DFT results

Within DFT-HSE06, Sn₅MgS₄Te₂ [P3m1] (on the lattice of Cd5MgS4Te2) is found to have a computed band gap of 0.00 eV.

Within PET-MAD-S 1.6+D3(BJ) (machine-learned potential), MgZnO2 [R3m] is found to have a volume of 11.7 Å³ per atom.

AlNbO₄ [I4₁md] was studied in DFT-HSE06, where its volume equals 10.2 Å³ per atom.

cubic TiS₂ [Fd3̄m] (+6.75% shear strain between [110] and [001]) was studied in BEEF-vdW, where its lowest optical phonon at the zone centre (negative if imaginary) equals -101.2 cm⁻¹.

Within DFT-r2SCAN, BaSrFe₂O₆ [Fm3̄m] is found to have a magnetic moment of 0.80 μB per atom.

Within DFT-r2SCAN, BaSr₂MgTe₄ [Cmmm] is found to have a hole mass (harmonic mean over directions) of 0.385 m_e.

LuSbI₆ [C2] (+2% biaxial strain in the (001) plane) was studied in HSE06+D3(BJ), where its computed band gap equals 2.99 eV.

ScZr₂MgN [P4/mmm] was studied in HISS, where its lowest optical phonon at the zone centre (negative if imaginary) equals 198.8 cm⁻¹.

Within HSEsol, 3R-NbS₂ (-1% biaxial strain in the (0001) plane) is found to have a density of states within about 0.2 eV of the Fermi level of 0.702 states/eV per atom and a mean Fermi velocity of 2.940 10⁵ m/s.

Within OFR2, Zn4OS3 [P-43m] is found to have a volume of 17.2 Å³ per atom.

W₄Nb₃Mo [Cm] (-0.75% biaxial strain in the (001) plane) was studied in DFT-PBEsol, where its density of states within about 0.2 eV of the Fermi level equals 0.465 states/eV per atom, its energy relative to the unstrained cell equals 2.351 meV/atom and its mean in-plane stress, positive in tension equals -3.019 GPa.

Within vdW-DF3-opt2, Sn7Ge3PbSi [P3m1] (at 4.5 GPa) is found to have a volume of 29.0 Å³ per atom.

BaNi₃ [R3̄m] (-1% uniaxial strain along [0001]) was studied in DFT-r2SCAN, where its density of states within about 0.2 eV of the Fermi level equals 0.803 states/eV per atom, its mean Fermi velocity equals 3.180 10⁵ m/s, its energy relative to the unstrained cell equals 0.759 meV/atom and its uniaxial stress, positive in tension equals -1.284 GPa.

Within r²SCAN+rVV10, HfPdAgCd [F4̄3m] is found to have a formation energy of -0.31 eV per atom.

HfTiAl₂ [P4/mmm] (+1.5% shear strain between [001] and [110]) was studied in DFT-r2SCAN (remark: without LO-TO splitting), where its highest zone-center phonon equals 319 cm⁻¹.

Within rVV10, hexagonal GeSb4Te7 [P-3m1] (+2.4% uniaxial strain along [1-100]) is found to have a volume of 33.4 Å³ per atom.

InNbO4 [Pnc2] (+2.4% biaxial strain in the (001) plane, other dimensions held) was studied in HSE06+BSE, where its binding energy of the lowest direct exciton equals 0.479 eV and its refractive index at 589 nm with excitons equals 2.349.

β-As₂Te₃ [R3̄m] (+0.8% biaxial strain in the (0001) plane) was studied in HISS, where its computed smallest direct gap equals 0.549 eV. In experiments on unstrained As2Te3 (C2/m), the band gap is 1.0 eV (298 K).

Ta2AlCo5 [C222] was studied in optB86b-vdW, where its magnetic moment equals 0.23 μB per atom.

Within GW (G₀W₀@r²SCAN), K₄IClBr₂ [I4̄] (+2.25% biaxial strain in the (001) plane) is found to have a computed smallest direct gap of 6.828 eV.

RhPt₅ [P4/mmm] was studied in PBEsol+DMFT, where its largest lasting moment of a d shell in the paramagnet equals 0.252 μB, its largest instantaneous moment of a d shell equals 1.288 μB and its mass enhancement of the quasiparticles equals 1.068.

theta-TaN [P-6m2] (+1.5% biaxial strain in the (10-10) plane) was studied in PET-MAD-S 1.6 (machine-learned potential), where its lowest optical phonon at the zone centre (negative if imaginary) equals 455.2 cm⁻¹.

Within vdW-DF3-opt2, BeHgS₂ [P4̄m2] (remark: doubtful: the cell and its end members may not have kept one structure) is found to have an energy of mixing from BeS and HgS in the F-43m structure of 82.75 meV/atom.

WGe [P213] (-4.5% uniaxial strain along [111]) was studied in DFT-PBEsol, where its lattice constant a equals 4.924 Å, its density equals 14.30 g/cm³, its mean distance to the nearest neighbour equals 2.481 Å, its shortest distance from Ge to its first shell of neighbours equals 2.423 Å, its longest distance from Ge to its first shell of neighbours equals 3.132 Å and its mean transverse strain equals 1.369 %.

Within DFT-HSE06, CsKMg₂SbAs [Imm2] is found to have a formation energy of -0.71 eV per atom.

tetragonal SiS₂ [I4̄2d] (-1.6% biaxial strain in the (001) plane) was studied in GW (G₀W₀@r²SCAN), where its computed band gap equals 4.59 eV.

MnGe₂SeTe₂ [P3m1] was studied in SCAN+rVV10 (remark: not the ground state), where its volume equals 24.1 Å³ per atom.

Within DFT-HSE06, ScTi [P3̄m1] (2 + 2 superlattice) is found to have a density of states within about 0.4 eV of the Fermi level of 0.712 states/eV per atom, a spin polarisation near the Fermi level of -25.28 % and a largest spin moment on one atom of 0.384 μB.

Within SevenNet-0 (machine-learned potential), Sr2ZrPbO6 [P21/c] is found to have a bulk modulus of 125 GPa.

Within DFT-PBEsol, TlAsF₄ [C2] is found to have an elastic Debye temperature of 123.2 K.

Within DFT-HSE06, Nb₃Mn [Cmmm] is found to have a volume of 16.1 Å³ per atom.

NaGaSSe [I2₁2₁2₁] was studied in DFT-PBEsol, where its formation energy equals -0.90 eV per atom.